| formula | space group | system | functional | remark | result |
|---|---|---|---|---|---|
| trigonal AlGaNP | No. 156 | (0001) biaxial strain, ε = +1.6% | LDA | - | lowest q = 0 optical phonon frequency ν_opt (minus sign if imaginary) 76.09 cm⁻¹ |
| trigonal Zn₂CuMgO₄ | No. 156 | - | SevenNet-l3i5 (machine-learned potential) | - | lowest q = 0 optical phonon frequency ν_opt (minus sign if imaginary) 60.23 cm⁻¹ |
| trigonal Al₄SeS₃ | No. 156 | - | PBE+D3(BJ) | - | lowest q = 0 optical phonon frequency ν_opt (minus sign if imaginary) 26.19 cm⁻¹; one-third of the trace of the high-frequency dielectric tensor 6.179; zero-frequency electronic refractive index (directional average) 2.486; extraordinary minus ordinary refractive index -0.339 |
| trigonal PbZnPAs | No. 156 | - | GGA-PBEsol | - | lowest q = 0 optical phonon frequency ν_opt (minus sign if imaginary) 33.40 cm⁻¹ |
| tetragonal SrC2 | I4/mmm | +1.5% uniaxial strain along [110] | r²SCAN | - | lowest q = 0 optical phonon frequency ν_opt (minus sign if imaginary) 173.8 cm⁻¹ |
| rhombohedral NbTa₂N₃ | No. 155 | ε_biax = +1.6% in the (101̄0) plane, all other strains zero | r²SCAN | - | lowest q = 0 optical phonon frequency ν_opt (minus sign if imaginary) 207.6 cm⁻¹ |
| rutile HfO₂ | - | - | MACE-MPA-0 (machine-learned potential) | - | lowest q = 0 optical phonon frequency ν_opt (minus sign if imaginary) 96.45 cm⁻¹ |
| trigonal Cd₂SeTe | No. 156 | - | LDA | - | lowest q = 0 optical phonon frequency ν_opt (minus sign if imaginary) 29.17 cm⁻¹ |
| fluorite-type CoSi₂ | - | (001) biaxial strain, ε = -4.5% | GFN1-xTB (tight binding) | - | lowest q = 0 optical phonon frequency ν_opt (minus sign if imaginary) 264.1 cm⁻¹ |
| delta2-MoN | - | P = 7.5 GPa | PET-OMat-S (machine-learned potential) | - | lowest q = 0 optical phonon frequency ν_opt (minus sign if imaginary) 162.6 cm⁻¹ |
| LiCuS | P63/mmc | +1% biaxial strain in the (0001) plane | r²SCAN | - | lowest q = 0 optical phonon frequency ν_opt (minus sign if imaginary) 48.80 cm⁻¹ |
| rhombohedral Sc₄Y₃N₇ | No. 166 | R3̄m site ordering, fraction of unlike pairs = 43% | PET-MAD-S 1.6 (machine-learned potential) | - | lowest q = 0 optical phonon frequency ν_opt (minus sign if imaginary) 81.58 cm⁻¹ |
| trigonal Au₃CsO₂ | No. 164 | - | GGA-PBE | - | lowest q = 0 optical phonon frequency ν_opt (minus sign if imaginary) 18.50 cm⁻¹; one-third of the trace of the high-frequency dielectric tensor 4.193; zero-frequency electronic refractive index (directional average) 2.048 |
| Ga3AsSb2 | Imm2 | -2.4% uniaxial strain along [100] | PBE+D3 | doubtful: the pseudopotential, basis or grid may have caused an error | lowest q = 0 optical phonon frequency ν_opt (minus sign if imaginary) -56.69 cm⁻¹ |
| orthorhombic In₂BSbAs₂ | No. 44 | - | PET-OMat-S (machine-learned potential) | - | lowest q = 0 optical phonon frequency ν_opt (minus sign if imaginary) 52.12 cm⁻¹ |
| trigonal W₃Ta₃C₂N | No. 143 | - | SevenNet-l3i5 (machine-learned potential) | - | lowest q = 0 optical phonon frequency ν_opt (minus sign if imaginary) 84.94 cm⁻¹ |
| orthorhombic CuAuNa₂O₄ | No. 38 | - | LDA+U | - | lowest q = 0 optical phonon frequency ν_opt (minus sign if imaginary) 76.82 cm⁻¹ |
| RhCd2 | P4/mmm | - | MACE-MPA-0 (machine-learned potential) | - | lowest q = 0 optical phonon frequency ν_opt (minus sign if imaginary) 82.31 cm⁻¹ |
| trigonal TiS₂ | No. 164 | (0001) biaxial strain, ε = +2% | GFN1-xTB (tight binding) | doubtful: it relaxed to a cell whose proportions differ from the given one's by over 8% | lowest q = 0 optical phonon frequency ν_opt (minus sign if imaginary) 216.3 cm⁻¹ |
| Sb₂Te₃ | - | freestanding sheet, under an in-plane biaxial strain of +0.5% | PET-OMAD-S+D3(BJ) (machine-learned potential) | - | lowest q = 0 optical phonon frequency ν_opt (minus sign if imaginary) 46.98 cm⁻¹ |
| Mn2Ni4MgGa | R-3m | - | MACE-MPA-0 (machine-learned potential) | - | lowest q = 0 optical phonon frequency ν_opt (minus sign if imaginary) 105.0 cm⁻¹ |
| orthorhombic GeSiO₄ | No. 65 | +3% [010] uniaxial strain, lateral dimensions fixed | GGA-PBE | - | lowest q = 0 optical phonon frequency ν_opt (minus sign if imaginary) 185.2 cm⁻¹; one-third of the trace of the high-frequency dielectric tensor 4.043 |
| monoclinic GaAlSbAs | No. 8 | - | PET-OMat-S (machine-learned potential) | - | lowest q = 0 optical phonon frequency ν_opt (minus sign if imaginary) 50.42 cm⁻¹ |
| In3AlP2Sb2 | Amm2 | - | PET-MAD-S 1.6 (machine-learned potential) | - | lowest q = 0 optical phonon frequency ν_opt (minus sign if imaginary) 40.52 cm⁻¹ |
| tetragonal Ca₆PBiCl₆ | No. 123 | - | GGA-PBE | - | lowest q = 0 optical phonon frequency ν_opt (minus sign if imaginary) 44.73 cm⁻¹; one-third of the trace of the high-frequency dielectric tensor 4.556; zero-frequency electronic refractive index (directional average) 2.135 |
| rhombohedral SnZnN₂ | No. 166 | - | optB88-vdW | - | lowest q = 0 optical phonon frequency ν_opt (minus sign if imaginary) 64.89 cm⁻¹ |
| HfTa2 | Fd-3m | - | MACE-MPA-0 (machine-learned potential) | - | lowest q = 0 optical phonon frequency ν_opt (minus sign if imaginary) 61.76 cm⁻¹ |
| Ge5Si3 | P3m1 | +3.6% uniaxial strain along [1-100] | GGA-PBEsol | - | lowest q = 0 optical phonon frequency ν_opt (minus sign if imaginary) 49.62 cm⁻¹ |
| W2Se3S | - | sheet | optB88-vdW | - | lowest q = 0 optical phonon frequency ν_opt (minus sign if imaginary) 101.5 cm⁻¹ |
| rhombohedral TiCdPAs | No. 160 | (0001) biaxial strain, ε = +1% | PET-MAD-S 1.6 (machine-learned potential) | - | lowest q = 0 optical phonon frequency ν_opt (minus sign if imaginary) 54.25 cm⁻¹ |
| PtPdSi2 | P21/m | - | PET-OMat-S (machine-learned potential) | - | lowest q = 0 optical phonon frequency ν_opt (minus sign if imaginary) 45.08 cm⁻¹ |
| rhombohedral Sc₂PbTe₄ | No. 166 | - | LDA | - | lowest q = 0 optical phonon frequency ν_opt (minus sign if imaginary) 42.87 cm⁻¹ |